* monoclinic Na2PuSbTe4 (space group P2/m, #10): r²SCAN+rVV10 electron mass (along b) 3.6 m_e
* tetragonal Ag15Nb2S20V3 (space group P-42m, #111): r²SCAN+rVV10 electron mass (in the ab plane) 4.4 m_e
* rhombohedral ScTe8Zr4 (space group R-3m, #166): r²SCAN+rVV10 interband ε2 (0.5 eV) 8.5, interband ε2 (0.75 eV) 5.6, interband ε2 (1 eV) 6.1, interband ε2 (1.25 eV) 13, interband ε2 (1.5 eV) 16, interband ε2 (2 eV) 6.9
* tetragonal zinc tetracyanoplatinate (space group P42/mcm, #132): r2SCAN mean electron effective mass 5.10 electron masses